Formula & Method & Remark & BDE at 0 K [eV] \\
\hline
splitting of a free ZnF(NH$_2$) molecule into neutral Zn(NH$_2$) and F fragments & ωB97M-V//ωB97X-D3(BJ) & not checked against measurements & 5.40 \\
gas-phase dissociation Al(SiMe3)Cl2 → AlCl2 + SiMe3 & ωB97M-V//ωB97X-D3(BJ) & not checked against measurements & 3.18 \\